Simulation summary

With SG4, we obtain for a neutral La interstitial in Sr2LaRh (Cm) (36-atom cell) a density of states within about 0.4 eV of the Fermi energy of 0.895 states/eV per atom. With DFT (PBEsol), we obtain for KIn2F7 (Cmmm) a heat of formation of -2.6 eV atom⁻¹. Calculations on Ir-site Bi in Ba$_2$IrGaN (P4/mmm, No. 123) (substituted fraction x = 1/6) with r2SCAN+D3(BJ) yield a density of states within about 0.4 eV of the Fermi energy of 0.609 states/eV per atom. With DFT (r2SCAN), we obtain for MgCr5Te6Se2 (R3m) a spin polarization near the Fermi level of 92.02 %, a maximum site-projected spin moment of 3.855 μB and a mixing enthalpy with respect to F-43m MgCr5Te8 and F-43m MgCr5Se8 of 15.23 meV per atom. With HSE06+D3, we obtain for a sheet of vanadium(IV) oxyfluoride (Imm2) (layer count 2) a conduction band minimum below the vacuum level of 5.3 eV. Calculations on C substituting for N (next to 1 Ga, 2 Ge and 1 Zn) in Zn3Ga2Ge3N8 (P-4) (1 in 16) with DSH yield a theoretical largest gap near EF of 1.309 eV, a theoretical gap between the highest occupied and lowest unoccupied levels of 1.127 eV, a net spin magnetization integrated over the cell of 1 μB and a maximum site-projected spin moment of 0.416 μB. Calculations on neutral interstitial Ti (Ti_i) in Ti2Ge (P4/nmm) (Ti-rich limit, 24-atom supercell) with PET-OMat-S (machine-learned potential) yield a formation energy E_f of 3.1 eV. Calculations on iron(III) arsenate (Pmn2_1) with DFT (r2SCAN) (remark: not the ground state) yield an a of 5.812 angstrom, a length of lattice vector b of 4.897 angstrom, a c-axis lattice parameter of 4.698 angstrom, a D_calc of 4.837 g cm⁻³, a ⟨dNN⟩ of 1.737 angstrom and a minimum atomic pair distance r_min of 1.670 angstrom. Measurements on FeAsO4 (monoclinic, P21/c) find a density of 4.32 g/cm³ (single crystal, specific gravity). With SevenNet-0 (machine-learned potential), we obtain for the (001) surface of YPd4Sb2 (P42/mnm) (6.5 Å film) a γ_surf of 1.0 J/m². With DFT (r2SCAN), we obtain for substitutional Mn on the Pt site (Mn_Pt) (next to 8 Al, 1 Cu, 1 Ni and 4 Pt) in Pt2Ni3CuAl6 (Amm2) (site fraction 1/4) a density of states within about 0.4 eV of the Fermi energy of 0.311 states/eV per atom. With hybrid DFT (HSE06), we obtain for RhPt3Zn4 (P4/mmm) a density of states within about 0.4 eV of the Fermi energy of 0.160 states/eV per atom, a shear modulus (VRH average) of 68.77 GPa, a VRH Young's modulus of 183.9 GPa, a C11 of 304.8 GPa, a C12 of 99.81 GPa and a C13 of 160.5 GPa. With rVV10, we obtain for S substituting for Se (site 5 of 8) in TaSn2PtSe8 (P3m1) (1 in 32) a substitutional energy of -0.1 eV. Calculations on substitutional Bi on the Ti site (Bi_Ti) (site 2 of 5) in Ti5V3Al2N6 (P3m1) (20% Bi doping) with r2SCAN+D3(BJ)-ATM (remark: doubtful) yield a density of states within about 0.4 eV of the Fermi energy of 0.416 states/eV per atom. Calculations on As4O2Se3S (Cm) with SOGGA yield an average electron effective mass of 0.39 m_e. With BLYP, we obtain for a (010)-oriented surface of Ti2VSi3 (Amm2) (slab thickness = 7.5 Å) (remark: doubtful: it includes the strain energy of another functional's geometry) a γ_surf of 1.4 J/m². Calculations on substitutional K on the Ca site (K_Ca) in BaSrCaFeO6 (F-43m) (site fraction 1/4) with hybrid DFT (HSE06) yield a density of states within about 0.4 eV of the Fermi energy of 0.130 states/eV per atom, a spin polarization near the Fermi level of -68.27 %, a net spin magnetization integrated over the cell of 13 μB and a maximum site-projected spin moment of 2.765 μB.